Computed values

| crystal | space group | case | method | remark | specific surface energy [J/m2] |
|---|---|---|---|---|---|
| HfMoN$_{6}$Ti$_{4}$ | C2/m | (100) face, thickness t = 13.6 Å | optB86b-vdW | doubtful: it includes the strain energy of another functional's geometry | 2.83 |
| Au$_{2}$CsRb | Amm2 | (110) face, thickness t = 12.1 Å | r2SCAN | - | 0.19 |
| Al$_{2}$CaTe$_{4}$ | I422 | (100) face, thickness t = 8.0 Å | PBEsol | - | 0.17 |
| In$_{4}$SnTe$_{5}$ | I4/mmm | (110) face, thickness t = 12.4 Å | MACE-MPA-0 (machine-learned potential) | - | 0.12 |
| Cd$_{2}$HgMg$_{2}$Te$_{5}$ | Imm2 | (100) face, thickness t = 9.2 Å | r2SCAN+SOC | doubtful: it includes the strain energy of another functional's geometry | 0.28 |
| MoNb$_{8}$V$_{2}$ | C2/m | (100) face, thickness t = 22.6 Å | PBEsol | - | 2.78 |
| Hf4MoPd3 | P4/mmm | (110) surface, 4.6 Å film | r2SCAN | - | 1.78 |
| Ga$_{4}$InSb$_{5}$ | I-4 | (100) face, thickness t = 4.9 Å | PBEsol | - | 0.74 |
| AuPd$_{3}$Zn | C2/c | (001) face, thickness t = 6.8 Å | r2SCAN | - | 1.27 |
| Ir$_{5}$Pt | P4/mmm | (110) face, thickness t = 3.8 Å | PBEsol | - | 3.08 |
| Co5Pd3 | P3m1 | (11-20) surface, 3.9 Å film | HSE06 | doubtful: it includes the strain energy of another functional's geometry | 1.61 |
| Mg$_{2}$O$_{3}$Zn | Cmmm | (010) face, thickness t = 12.7 Å | r2SCAN | - | 0.97 |
| AsTe$_{2}$Tl | R3m | (11-20) face, thickness t = 6.2 Å | HSE03 | doubtful: it includes the strain energy of another functional's geometry | 0.19 |
| Al$_{3}$La$_{3}$Si | Imm2 | (010) face, thickness t = 11.0 Å | PET-MAD-S 1.6 (machine-learned potential) | - | 1.18 |
| CoNiPd$_{2}$ | R3m | (11-20) face, thickness t = 4.0 Å | r2SCAN | - | 1.86 |
| Al$_{6}$Co$_{2}$Ni$_{3}$Ru | P2/m | (100) face, thickness t = 18.1 Å | r2SCAN | doubtful | 2.14 |
| AuInPd$_{2}$Sc$_{4}$ | R-3m | (11-20) face, thickness t = 7.1 Å | HSE06 | doubtful: it includes the strain energy of another functional's geometry | 1.18 |
| CGa$_{2}$V$_{6}$ | I4/mmm | (101) face, thickness t = 8.8 Å | SG4 | doubtful: it includes the strain energy of another functional's geometry | 2.56 |
| CoGaY | P-62m | (10-10) face, thickness t = 11.9 Å | PBEsol | - | 1.68 |
| AgCuHgS$_{4}$Si | I-4 | (100) face, thickness t = 8.3 Å | r2SCAN | - | 0.65 |
| Al$_{2}$CaGa$_{2}$ | P4/nmm | (100) face, thickness t = 6.4 Å | rVV10 | doubtful: it includes the strain energy of another functional's geometry | 0.81 |
| Cu$_{4}$Mg$_{5}$Pd | P4/mmm | (110) face, thickness t = 4.4 Å | PBEsol | - | 1.04 |
| MoRh$_{2}$ | Pnma | (001) face, thickness t = 16.4 Å | HSE06 | doubtful: it includes the strain energy of another functional's geometry | 3.00 |
| As$_{4}$BGa$_{2}$In | R3m | (11-20) face, thickness t = 5.9 Å | PBEsol | - | 0.44 |